According to r²SCAN+rVV10, a Pca2_1 HfO2 (001) slab in vacuum (6 cation layers) (polar axis along c, under +3% biaxial strain, 1 OH⁻ adsorbed on the positive surface and 1 H⁺ on the negative surface per 28 Å² cell) (remark: not checked against measurements; sensitive to the arrangement of H; the k-mesh can miss a band edge) has an ionization potential E_vac − E_VBM at the positively polarized surface of 6.83 eV, an E_vac − E_VBM at the negative polar surface of 6.29 eV, an E_vac − E_CBM at the positive polar face of 2.83 eV, an electron affinity (negative polarization face) of 2.29 eV and a calculated band gap Eg (counting any surface states) of 4.00 eV.

According to one-shot HSE06 on r²SCAN+rVV10 orbitals and geometries, a freestanding ZrO2 membrane with (001) faces and 6 cation layers, derived from the monoclinic P21/c polymorph (1-by-2 cell, both faces clean) (remark: this method missed its lab check; the k-mesh can miss a band edge) has an ionization energy from the bulk VBM averaged over both surfaces of 8.64 eV.

According to HSE06 on r²SCAN+rVV10 geometries, a free-standing (110) film of 8 cation layers cut from monoclinic (P21/c) Hf0.5Zr0.5O2 (Hf and Zr in alternate planes, at -3% biaxial strain, bare) (remark: not checked against measurements; the k-mesh can miss a band edge) has an ionization energy (IE) on the side with the higher vacuum energy of 6.53 eV, a lower of the two faces' vacuum levels minus the valence band edge energy of 6.49 eV, an EA (higher-vacuum-level surface) of 1.51 eV, an electron affinity Eea of the termination with the lower vacuum energy of 1.47 eV and a calculated band gap Eg (counting any surface states) of 5.02 eV.

According to r²SCAN+rVV10, a free-standing (001) film of 10 cation layers cut from rutile (P42/mnm) TiO2 (at +2% biaxial strain, bare) (remark: not checked against measurements; the k-mesh can miss a band edge) has an ionization energy (IE) on the side with the higher vacuum energy of 6.27 eV, a lower of the two faces' vacuum levels minus the valence band edge energy of 6.22 eV, an EA (higher-vacuum-level surface) of 3.65 eV, an electron affinity Eea of the termination with the lower vacuum energy of 3.61 eV and a calculated band gap Eg (counting any surface states) of 2.62 eV.

According to r²SCAN+rVV10, an unsupported (101) nanosheet comprising 6 cationic layers of t-HfO2 (P42/nmc) (bare slab, Al-doped in the central layers, 2 Hf replaced and 1 O removed per 45 Å² cell, indexed to a 3.6 × 3.6 × 5.2 Å cell) (remark: not checked against measurements; the doped film is only metastable; the k-mesh can miss a band edge) has an ionization energy (IE) on the side with the higher vacuum energy of 7.07 eV, a lower of the two faces' vacuum levels minus the valence band edge energy of 6.97 eV, an EA (higher-vacuum-level surface) of 3.00 eV, an electron affinity Eea of the termination with the lower vacuum energy of 2.91 eV and a calculated band gap Eg (counting any surface states) of 4.06 eV.

According to r²SCAN+rVV10, a free-standing (11-20) film of 10 cation layers cut from wurtzite (P63mc) GaN (in-plane lattice relaxed, with areas as cut, bare) (remark: the same calculation in HSE06 missed its lab check; the k-mesh can miss a band edge) has an ionization energy from the bulk VBM averaged over both surfaces of 6.09 eV.